Simulation summary

Formula; Symmetry; Case; Method; Remark; Result
amorphous Al2O3 with 7.2×10¹⁴ OH/cm²; -; PCl3 adsorbed, lateral cell area: 1.11 nm²; optB88-vdW//r²SCAN+rVV10; "not checked against measurements; includes a surface proton's move; one patch of a glass that a learned potential made; the slab has a lower form"; molecular adsorption energy (negative if bound) -0.84 eV
the aqueous oxidation of the Ge-Ge bond of Ge(GeH3)3-GeH3 (a cluster model of germanium) by HO2⁻; -; 3 further explicit waters, etchant at 1 mol/L, multistep oxidation; ωB97M-V/SMD//B3LYP-D4; this method missed its lab check; "electronic energy of the reactant complex relative to the separated reactants -30.0 kJ/mol; electronic energy of the intermediate relative to the separated reactants (with the bond broken and nothing in its place) 2.8 kJ/mol; electronic energy of the second transition state relative to the separated reactants (Ge-O forms and O-O breaks) 59.9 kJ/mol; electronic energy of the product complex relative to the separated reactants -361.9 kJ/mol"
Si(OH)3-SiH3 + CH3CO3H reaction (aqueous Si-Si oxidation, cluster model of Si); -; 3 additional explicit water molecules, 1 M etchant, stepwise oxidation; ωB97M-V/SMD//B3LYP-D4; "this method missed its lab check; the change with temperature is unreliable"; "Gibbs energy barrier at 80 °C (largest rise from the reactants or any minimum reached first) 95.5 kJ/mol; log10 of the Eyring rate per bond in s⁻¹ (80 °C, 1 mol/L of etchant) -1.3"
Cu; Fm-3m; free-standing 1.15 nm diameter [110] nanowire, 23 atoms per repeat, 300 K, current along the wire; RPBE on rescaled r²SCAN geometries; not checked against measurements; "ballistic conductance 14.7 G₀; ballistic conductance per cross-sectional area 1.04 ×10¹⁵ S/m²; ratio to the bulk's ballistic conductance per area 0.926; ratio to the bulk's conductivity (at the same constant relaxation time) 0.824"
elementary step CH3* → CH2* + H* on the CoSi2(110) surface; -; -; non-spin-polarized r²SCAN+rVV10//rev-vdW-DF2 in VASP; "the same calculation in rev-vdW-DF2 missed its lab check; these minima needn't be the lowest"; "forward barrier from the local minimum just before the transition state 0.608 eV; reverse barrier from the local minimum just after the transition state 0.329 eV"
a-In-Zn-O (cation ratio In:Zn = 1:1); -; Zn atom (bonded to 4 O at 1.93 to 2.07 Å), no defects, quench #3; LAK on r²SCAN geometries; "such values missed their lab check; a learned potential made the glass"; quadrupole coupling C_Q of ⁶⁷Zn 15.6 MHz
dissociation of an isolated ZrClI molecule into ZrI and Cl⁻ upon capture of a free electron; -; -; B2GP-PLYP-D3(BJ)//ωB97X-D3(BJ); "not checked against measurements; a ground state's spin is unsure"; thermochemical threshold energy at 0 K 1.87 eV
CF4 adsorbed on low-cristobalite SiO2(101) with a surface Si–CH3 density of 4.9 nm⁻²; -; molecularly adsorbed at 0.61 per nm²; RPBE-D3//r²SCAN+rVV10; not checked against measurements; adsorption energy (negative if bound) -0.12 eV
adsorbate-free Si0.75Ge0.25(001)-(2×1) with its in-plane lattice constrained to that of Si (−1.0%); -; reaction SiH3CH3(g) → SiH2CH3* + H* (dissociative adsorption) at the two atoms of one dimer (bare Ge and bare Ge), 2.36 nm² slab cell; rev-vdW-DF2//r²SCAN+rVV10; "r2SCAN+rVV10 missed its lab check on barriers; one random arrangement of the alloy"; "activation barrier (from the adsorbed state) 0.75 eV; transition-state energy (relative to the separated reactants) 0.27 eV; reverse barrier 1.62 eV; overall barrier (largest rise from any state to a later one) 0.75 eV"
AlEt3 adsorbed on Si(100)-(2×1), with one Cl on each dimer atom; -; coverage 0.85 per nm², reacted: split into AlC4H10Cl (with Cl from the surface, unbound) and C2H5 (on Si), 1 Al-C bond opened; rev-vdW-DF2//r²SCAN+rVV10; "not checked against measurements; counts from the monomer, though the vapour can be largely dimers; other products may be lower"; reactive adsorption energy from the gas (negative if exothermic) -1.59 eV
first transition state in the aqueous cleavage of the Si-N bond of Si(NH2)2F-NHSiH3 (a cluster model of silicon nitride) by water; -; "no further explicit waters, etchant at 1 mol/L, associative path; at this point: Si-O forms and H transfer"; ωB97M-V/SMD//B3LYP-D4; -; "Si-N Wiberg bond order (bond to the leaving group) 0.79; intrinsic atomic orbital charge on the central Si 1.84 e; intrinsic atomic orbital charge on the leaving N -1.19 e; Si-O Wiberg bond order (forming bond) 0.25"
monoclinic Hf0.5Zr0.5O2, space group P21/c, doped with lanthanum (6.25% of cation sites) and containing 1.56% compensating oxygen vacancies; -; in-plane cell vectors of the polar phase's (111) plane scaled by -3% biaxial strain, own orientation of lowest energy, one special quasi-random Hf15Zr15La2O63 cell; DFT-LDA; not checked against measurements; "mean static permittivity (at fixed strain) 20.1; static permittivity normal to the film (at fixed strain, with its long axis at about 55° to the film's normal, its twofold axis at about 55° to the film's normal and the normal within its acute angle) 21.1; mean optical permittivity 5.22; lowest principal static permittivity (at fixed strain) 16.1; middle principal static permittivity (at fixed strain) 20.3; highest principal static permittivity (at fixed strain) 23.7"